Cs2TlTiCl6 (space group No. 148), Se_Cl center, 1 out of 18 by r2SCAN meta-GGA => total magnetic moment per cell 2 μ_B, max. atomic spin moment m_s 0.872 μ_B
CaPt6B2 (space group No. 191), (10-11) facet, 3.6 Å slab by HSE06 hybrid DFT (remark: doubtful: it includes the strain energy of another functional's geometry) => surface energy 1.65 J/m²
WO2Cl2, S_Cl center in a sheet, x_S = 25% by r2SCAN meta-GGA => total magnetic moment per cell 1 μ_B, max. atomic spin moment m_s 0.659 μ_B
α-Zn3P2 (space group No. 137), Ir_Zn center (site 1 of 3), 1 out of 24 by vdW-DF-cx => calculated energy gap between occupied and unoccupied states 0.000 eV